Simulation summary

Task: estimate the HSE06 result for Mg on Si's site in 4H-SiC (P63mc) (4H polytype, charge +1, spin 3/2, on the quasi-cubic site of Si, about C3v symmetry, nucleus: Si with 4 C at 1.88 to 1.89 Å, 2.93 Å from the atom with the most spin) (remark: the isotropic part lacks core polarization).
Answer: ²⁹Si a_iso -2.88 MHz and A_dip(²⁹Si) (A∥ = A_iso + 2A_dip) -0.20 MHz

Task: estimate the r2SCAN on HSE06 geometries result for substitutional antimony adjacent to a nitrogen interstitial defect in diamond cubic Si (Fd3̄m, #227) (charge +1, spin 1/2, about Cs symmetry, nucleus: Si with 4 Si at 2.33 to 2.36 Å, 3.72 Å from the atom with the most spin, mean of 2 alike) (remark: sensitive to the k-mesh; the isotropic part lacks core polarization).
Answer: ²⁹Si a_iso -24.5 MHz and A_dip(²⁹Si) (A∥ = A_iso + 2A_dip) -3.73 MHz